At the r2SCAN+rVV10 level, LiReAl (No. 129) shows a density of 8.07 g/cm3, a decomposition energy ΔEd (compound minus competing phases) of 58 meV per atom, an atomization energy per atom of 4.63 eV per atom and a density of states at the Fermi energy of 0.61 per eV per atom.